First-principles data

r²SCAN run on TlMnSbI₆(112̄0) slab [P312], t_film = 7.5 Å finished: ionization energy = 6.3 eV